Calculated properties

Task: estimate the DFT (r2SCAN) result for RbFeI3 (P63/mmc) (spins parallel).
Answer: magnetization M 0.80 μ_B/atom

Task: estimate the DFT (r2SCAN) result for monoclinic Ca2V3O8 (C2/m) ((001) biaxial strain, ε = -1.5%).
Answer: magnetization M 0.23 μ_B/atom

Task: estimate the PBEsol+SOC result for orthorhombic GdPdAl (Pnma).
Answer: magnetization M 2.36 μ_B/atom

Task: estimate the DFT (r2SCAN) result for TaCo4Si5 (P4/mmm) (on the lattice of TaCo4Al5).
Answer: magnetization M 0.36 μ_B/atom

Q: What does DFT (r2SCAN) give for D019 WCo3 (P6_3/mmc) ((10-10) biaxial strain, ε = +0.8%)?
A: The magnetization M is 0.46 μ_B/atom.

Q: What does MS2 give for KFeO6Cl (P312) (at 5 GPa)?
A: The magnetization M is 0.22 μ_B/atom.

Task: estimate the DFT (PBEsol) result for tetragonal CrZr2NbN4 (I-4m2) (↑↓↑↓ spin stacking of (001) planes).
Answer: magnetization M 0.00 μ_B/atom

Q: What does DFT (PBEsol) give for rhombohedral Gd6UO12?
A: The magnetization M is 2.21 μ_B/atom.

Q: What does OFR2 give for cubic TiOsFeAl (F-43m) ((001) biaxial strain, ε = +3.6%)?
A: The magnetization M is 0.22 μ_B/atom.

Task: estimate the HSE12s result for HfFePd6 (P4/mmm) (-2.4% biaxial strain in the (001) plane, other dimensions held).
Answer: magnetization M 0.57 μ_B/atom

Task: estimate the HSE12s result for cubic FeIrPtGa (F-43m) (constrained to the FeIrNiGa lattice).
Answer: magnetization M 1.24 μ_B/atom

Task: estimate the DFT (r2SCAN) result for tetragonal MnCo2In3 (P4/mmm).
Answer: magnetization M 0.89 μ_B/atom